* a free-standing (011) film of 6 cation layers cut from polar orthorhombic (Pca21) Hf0.5Zr0.5O2, polar axis c, Hf and Zr in alternate planes, with 1 × (OH⁻ added on the positive face and H⁺ added on the negative face) per 37 Å² cell: r2SCAN+rVV10 (remark: not checked against measurements) spacing between cation layers 1 and 2 (counted from the polarization's positive face) 1.382 Å, spacing between cation layers 2 and 3 (counted from the polarization's positive face) 1.992 Å, spacing between cation layers 3 and 4 (counted from the polarization's positive face) 1.719 Å, spacing between cation layers 4 and 5 (counted from the polarization's positive face) 1.889 Å, spacing between cation layers 5 and 6 (counted from the polarization's positive face) 1.601 Å
* T-phase (P42/nmc) ZrO2 (112) film with 8 layers of metal ions and vacuum on both sides, indexed with a = 3.6 Å, b = 3.6 Å, c = 5.2 Å, coverage of 3 H2O per 37 Å² on each surface: r2SCAN+rVV10 (remark: not checked against measurements; it may have no barrier to the lower form; only metastable) spacing between cation layers 1 and 2 (counted from the surface, mean of both faces) 1.704 Å, spacing between cation layers 2 and 3 (counted from the surface, mean of both faces) 1.917 Å, spacing between cation layers 3 and 4 (counted from the surface, mean of both faces) 1.790 Å, spacing between cation layers 4 and 5 (counted from the surface, mean of both faces) 1.854 Å
* a free-standing (110) film of 6 cation layers cut from tetragonal (P42/nmc) HfO2, indexed on a 3.6 × 3.6 × 5.2 Å cell, with 2 HCl taken up on each face per 26 Å² cell: r2SCAN+rVV10 (remark: not checked against measurements; it may have no barrier to the lower form; only metastable) spacing between cation layers 1 and 2 (counted from the surface, mean of both faces) 2.496 Å, spacing between cation layers 2 and 3 (counted from the surface, mean of both faces) 2.545 Å, spacing between cation layers 3 and 4 (counted from the surface, mean of both faces) 2.527 Å